| Crystal | Symmetry | System | Method | Remark | top zone-centre optical mode [1/cm] |
|---|---|---|---|---|---|
| RuB2 | Pmmn | - | HSE06 | without LO-TO splitting | 855 |
| CoGe | #62 | under biaxial strain of -1% in the (010) plane | PBEsol | without LO-TO splitting | 309 |
| ScCa₂BiO₆ | #146 | - | r²SCAN+D3(BJ)-ATM | without LO-TO splitting | 683 |
| Be₂Hg₂Zn₃Te₇ | #160 | - | PBEsol | without LO-TO splitting | 467 |
| Pt₄AlGa₃Ge₄ | #215 | - | MACE-MPA-0 (machine-learned potential) | without LO-TO splitting | 244 |
| CsSiS₃ | #2 | - | PET-OMat-S+D3(BJ) (machine-learned potential) | without LO-TO splitting | 555 |
| Hf₄RhZn | #123 | under biaxial strain of +3% in the (001) plane | MACE-MPA-0 (machine-learned potential) | without LO-TO splitting | 151 |
| In4SSeTe4 | Pm | - | rVV10 | without LO-TO splitting | 226 |
| SrAl₂O₄ | #62 | - | SevenNet-0 (machine-learned potential) | without LO-TO splitting | 737 |
| Ca₂SnSe₂S | #44 | under biaxial strain of +2.25% in the (001) plane | r2SCAN | without LO-TO splitting | 209 |
| Ti₃C | #71 | - | r2SCAN | without LO-TO splitting | 678 |
| RuLiO3 | Pmmm | - | MACE-MPA-0 (machine-learned potential) | without LO-TO splitting | 780 |